Calculated properties

m-ZrO2, Ge–F defect pair (Ge_Zr–F_i), charge 0, spin 1/2, about C1 symmetry, nucleus: O with 3 Zr at 2.06 to 2.14 Å, 2.49 Å from the atom with the most spin | PBEsol on HSE06 geometries (remark: a lower, rearranged state exists) | isotropic ¹⁷O HFCC: -4.92 MHz | axial component of the ¹⁷O hyperfine tensor, (A∥ − A_iso)/2: -8.52 MHz | oxygen-17 quadrupole coupling constant (QCC): -0.80 MHz | net unpaired spin inside the atomic Voronoi polyhedron: 0.052 electrons
α-cristobalite SiO2(101) with 4.9 single silanols per nm², reaction Ta-O-H* + GaMe3 → Ta-O-GaMe2* + CH4 (next cycle's ligand exchange; following O-H* + TaCl5 → O-TaCl4* + HCl and then O-TaCl4* + H2O → O-TaCl3(OH)* + HCl and then O-TaCl3(OH)* + H2O → O-TaCl2(OH)2* + HCl and then O-TaCl2(OH)2* + H2O → O-TaCl(OH)3* + HCl and then O-TaCl(OH)3* + H2O → O-Ta(OH)4* + HCl; the grafted Ta is bonded to one O and one OH of the surface), 1.63 nm² cell | r²SCAN+rVV10 (remark: other bonds change too) | TS bond length of the new H-C bond: 1.43 angstrom | TS bond length of the new Ga-O bond: 3.04 angstrom | saddle-point distance R(O···H) of the bond broken in the reaction: 1.20 angstrom | saddle-point distance R(Ga···C) of the bond broken in the reaction: 2.20 angstrom | lower bound on the magnitude of the TS imaginary frequency: 916 cm^-1
interstitial Ge near the interface of HfO2/SiO2 on Si0.75Ge0.25(001) strained to Si, 0.9 Å into the Si0.75Ge0.25 from interface 4, the lower (001) face of Si0.75Ge0.25 against SiO2, bonded to 3 O at charge +2, bonded to 2 Si at charge -1 | HSE (remark: one site in one model; its depth differs with its charge) | net spin moment of the cell at charge +2: 0.00 μ_B | shortest bond length of the Ge atom, to O, charge state +2: 1.918 angstrom | IAO atomic charge of Ge for the defect in charge state +2: 0.94 e
single Cu adatom on the Al(111) surface whose outermost layer is one-quarter Ga | transition-state theory on RPBE with r²SCAN+rVV10's prefactor (remark: not checked against measurements; the adatom is metastable, as it's lower once it enters or rearranges the surface; the added element's arrangement is assumed; the prefactor is assumed, and may be tenfold off) | atomic exchange rate per path, adatom with surface atom, at 25 °C: 3e+09 s⁻¹ | atomic exchange rate per path, adatom with surface atom, at 100 °C: 1.2e+10 s⁻¹ | atomic exchange rate per path, adatom with surface atom, at 250 °C: 5.6e+10 s⁻¹ | atomic exchange rate per path, adatom with surface atom, at 400 °C: 1.3e+11 s⁻¹
Cl-doped HfS2 (P3̅m1), 2.08% Cl_S, 6.2×10²⁰ cm⁻³, neutral dopants periodically arranged in the layered bulk, cell fixed to the undoped r2SCAN+rVV10 one, spin-orbit interaction omitted | r²SCAN on r²SCAN+rVV10 geometries (remark: the same calculation in HSE06 missed its lab check) | calculated energy gap change due to doping, between the band edges of host character: 0.035 eV
the reaction SiH3N(CH3)2* → N(CH3)2* + SiH3* on Si-terminated CoSi2(111) precovered with 3.4 acac per nm², 1.49 nm² cell, acac: acetylacetonate | harmonic transition-state theory on RPBE//rev-vdW-DF2 (remark: the layer has a lower arrangement that the search missed; the surface itself rearranges; counts from the reactant's rearranged layer; the top may be too high, as its layer is in a higher form than the reactant's; may be too fast, as any rise to the separated fragments isn't counted) | base-10 logarithm of the reaction probability per incident gas molecule at 300 °C, if not blocked by the layer: -41.4
HfO2 in Pca2_1, No. 29, Y–Zr defect pair (Y_Hf–Zr_Hf), charge 0, spin 1/2, about C1 symmetry, nucleus: Zr with 7 O at 2.04 to 2.25 Å, part of the defect, 4.38 Å from the atom with the most spin | DD-PBE0 on HSE06 geometries (remark: the electron may be partly the host's own) | net unpaired spin inside the atomic Voronoi polyhedron: 0.000 electrons
GaP, Ni at the Ga position (Ni_Ga), lowest formation energy configuration for each q | DD-r²SCAN (remark: the spin is unsure; not checked against measurements) | relaxation volume in charge state 0: -6.1 Å^3 | biaxial strain coefficient of the formation energy, (001) plane, tensile strain positive, charge state q = 0: 39 meV/% | dE_f/dε (uniaxial stress ∥ [110], tensile ε > 0, q = 0): 19 meV/%
gaseous Cr(CO)4(PMe3), name: tetracarbonyl(trimethylphosphine)chromium | ωB97M-V//ωB97X-D3(BJ) | change in anion energy upon geometry optimization from the neutral structure: -0.23 eV
C on the Si site at the tetragonal MoSi2(110)/Ti(0001) coincidence interface, lowest-energy site, 1 solute per 0.71 nm², 4:9 coincidence of surface cells, 0.1° rotation, Ti strained 2.8% and 2.5% | r²SCAN (remark: an idealized interface, with no sites tried inside the Ti; a lower structure may exist; a lower, rearranged form isn't counted) | minimum C-Si distance from the solute: 1.90 angstrom | minimum C-Ti distance from the solute: 2.17 angstrom | minimum C-Mo distance from the solute: 2.34 angstrom | Voronoi cell volume of the C solute: 12.1 Å^3
dissociation of adsorbed MoOCl4 into adsorbed MoCl4 and O on NH-precovered Mo(321) (10.8 NH per nm²), in-plane cell area 1.11 nm² | optB88-vdW//rev-vdW-DF2 (remark: the same calculation in rev-vdW-DF2 missed its lab check on clean surfaces' barriers; the layer rearranges into a higher form than its reference, and a lower one may exist; a pose with a barely broken bond is lower; an adsorbed state may be short-lived; only an estimate, as no saddle converged) | transition-state energy relative to the adsorbed reactant: 0.62 eV
alpha-Al2O3 in R-3c, No. 167, vanadium at the Al position, charge 0, spin 1, about C3 symmetry, nucleus: V with 6 O at 1.94 to 2.03 Å, part of the defect and with the most spin | HSE | net unpaired spin inside the atomic Voronoi polyhedron: 1.832 electrons | spin-up minus spin-down s occupation in the atom's PAW sphere: 0.010 electrons | integrated p spin density inside the atomic PAW sphere: 0.015 electrons | d-projected spin magnetization within the atom's PAW sphere: 1.815 electrons
In2O3 in the amorphous state, O atom (bonded to 3 In; 3.06 Å from the defect) at an O vacancy (charge 0; the missing O was bonded to 4 In; nearest metals In at 1.9 Å, In at 2.1 Å, In at 2.3 Å, In at 2.8 Å and In at 3.9 Å) | r²SCAN (remark: not checked against measurements; a learned potential made the glass; the structure isn't a minimum in HSE06; it may ionize in a larger cell; with the core hole its sign may differ) | O 1s XPS binding energy shift (initial-state approximation) referenced to the mean of all O sites in the defect-free film: -0.61 eV | initial-state O 1s core-level binding energy shift relative to the same atom in the defect-free structure: 0.02 eV
AlInP2 in P-4m2, No. 115, Ca at the In position (Ca_In) | HSE | distance between Ca and its nearest neighbor P in the 0 charge state: 2.70 angstrom | calcium displacement from the lattice site in the 0 charge state: 0.23 angstrom | distance between Ca and its nearest neighbor P in the -1 charge state: 2.68 angstrom | calcium displacement from the lattice site in the -1 charge state: 0.01 angstrom
wurtzite AlN in P63mc, Be on Al's site next to a vacancy of N, charge -1, spin 1/2, about Cs symmetry, nucleus: Al with 3 N at 1.92 to 1.96 Å, 2.98 Å from the atom with the most spin, mean of 2 alike | r²SCAN on HSE06 geometries (remark: the isotropic part lacks core polarization) | ²⁷Al Fermi contact coupling A_iso: 79.1 MHz | axial part b of the aluminum-27 hyperfine interaction (A∥ = A_iso + 2b): 14.6 MHz
gaseous (CH2SiH3)2, name: 1,4-disilabutane | binary-encounter-Bethe (BEB) theory on G0W0 levels//ωB97X-D3(BJ) (remark: this method missed its lab check) | σ_max (total electron-impact ionization): 14.8 Å²